First-principles data

With DFT-r2SCAN, we obtain for cubic titanium iron antimonide Ti4Fe5Sb4 [P-43m, No. 215] (remark: the magnetic order is undecided) a total magnetic moment per atom of 0.40 μB per atom.
With DFT-r2SCAN, we obtain for hexagonal intermetallic CoBe2 [P-62m, No. 189] a total magnetic moment per atom of 0.00 μB per atom.
Calculations on monoclinic Sb2S5 [P2_1/c, No. 14] with r²SCAN+rVV10 yield a total magnetic moment per atom of 0.00 μB per atom.
Calculations on RuSi2Se2 [P21/c] with r²SCAN+rVV10 yield a total magnetic moment per atom of 0.00 μB per atom.